At the DFT-PBEsol level, MgSrBaAs2 [Cmc2_1] shows a transverse elastic wave velocity in the polycrystal of 2.365 km s⁻¹ and an elastic-constant Debye temperature T_D of 252.4 K.

At the HSEsol level, Sn2Li2BrCl5 [P1] shows a transverse elastic wave velocity in the polycrystal of 1.409 km s⁻¹ and an elastic-constant Debye temperature T_D of 160.0 K.

At the PET-OMAD-S (machine-learned potential) level, PtPdAs4 [P2_1/c] shows a transverse elastic wave velocity in the polycrystal of 2.680 km s⁻¹ and an elastic-constant Debye temperature T_D of 339.7 K.

At the DFT-PBEsol level, HfAu2BaSe3S [P1] shows a transverse elastic wave velocity in the polycrystal of 1.034 km s⁻¹ and an elastic-constant Debye temperature T_D of 116.2 K.

At the DFT-PBEsol level, PdCuSr2Ba2O4Se2 [I-4m2] shows a transverse elastic wave velocity in the polycrystal of 2.332 km s⁻¹ and an elastic-constant Debye temperature T_D of 290.3 K.

According to DFT-PBEsol, WBaO4 [P2_1/m] has a transverse elastic wave velocity in the polycrystal of 2.447 km s⁻¹ and an elastic-constant Debye temperature T_D of 330.0 K.

According to DFT-PBEsol, AlGa2BAs4 [I-42m] has a transverse elastic wave velocity in the polycrystal of 3.263 km s⁻¹ and an elastic-constant Debye temperature T_D of 396.4 K.

At the vdW-DF3-opt2 level, Mg4Te3S [P-43m] shows a transverse elastic wave velocity in the polycrystal of 1.980 km s⁻¹ and an elastic-constant Debye temperature T_D of 211.8 K.

At the DFT-PBEsol level, HfZr3O8 [P2/m] shows a transverse elastic wave velocity in the polycrystal of 3.902 km s⁻¹ and an elastic-constant Debye temperature T_D of 557.1 K.

According to DFT-PBEsol, HfSi2GeO8 [Immm] has a transverse elastic wave velocity in the polycrystal of 4.612 km s⁻¹ and an elastic-constant Debye temperature T_D of 723.3 K.

At the PET-OMat-S (machine-learned potential) level, LiPd2Cu9 [P-3m1] shows a transverse elastic wave velocity in the polycrystal of 2.300 km s⁻¹ and an elastic-constant Debye temperature T_D of 330.9 K.

According to MACE-MPA-0 (machine-learned potential), AlGaTeSSe [P1] has a transverse elastic wave velocity in the polycrystal of 2.158 km s⁻¹ and an elastic-constant Debye temperature T_D of 237.5 K.

According to DFT-r2SCAN, FeMn2V3 [P4/mmm] (remark: doubtful) has a transverse elastic wave velocity in the polycrystal of 3.654 km s⁻¹ and an elastic-constant Debye temperature T_D of 505.4 K.

At the MACE-MPA-0 (machine-learned potential) level, In8Bi2NiCu [I4/mmm] shows a transverse elastic wave velocity in the polycrystal of 1.373 km s⁻¹ and an elastic-constant Debye temperature T_D of 153.2 K.

At the DFT-PBEsol level, Hg2As3P [Pc] shows a transverse elastic wave velocity in the polycrystal of 1.823 km s⁻¹ and an elastic-constant Debye temperature T_D of 205.1 K.

At the DFT-PBEsol level, Al3NPAs [Imm2] shows a transverse elastic wave velocity in the polycrystal of 3.932 km s⁻¹ and an elastic-constant Debye temperature T_D of 507.6 K.

According to PET-OMat-S (machine-learned potential), FeMnSi8 [Cmmm] has a transverse elastic wave velocity in the polycrystal of 3.717 km s⁻¹ and an elastic-constant Debye temperature T_D of 507.7 K.

At the DFT-PBEsol level, Zn2Co3Ta [P4/mmm] shows a transverse elastic wave velocity in the polycrystal of 2.666 km s⁻¹ and an elastic-constant Debye temperature T_D of 386.4 K.

At the PET-OMAD-S (machine-learned potential) level, In2CdSiAs2P2 [Fmm2] shows a transverse elastic wave velocity in the polycrystal of 2.487 km s⁻¹ and an elastic-constant Debye temperature T_D of 284.8 K.

According to PET-OMat-S (machine-learned potential), Pb6S2Te3Se [Cm] has a transverse elastic wave velocity in the polycrystal of 1.463 km s⁻¹ and an elastic-constant Debye temperature T_D of 153.4 K.

At the DFT-PBEsol level, TiIn2O5 [Cmcm] shows a transverse elastic wave velocity in the polycrystal of 3.031 km s⁻¹ and an elastic-constant Debye temperature T_D of 428.5 K.

At the DFT-PBEsol level, AgBSe2 [Cc] shows a transverse elastic wave velocity in the polycrystal of 1.500 km s⁻¹ and an elastic-constant Debye temperature T_D of 177.6 K.

According to DFT-r2SCAN, Cd4As3P5 [P2] has a transverse elastic wave velocity in the polycrystal of 2.314 km s⁻¹ and an elastic-constant Debye temperature T_D of 267.8 K.

According to DFT-PBEsol, ZnMgSb2O7 [C2] has a transverse elastic wave velocity in the polycrystal of 2.313 km s⁻¹ and an elastic-constant Debye temperature T_D of 321.7 K.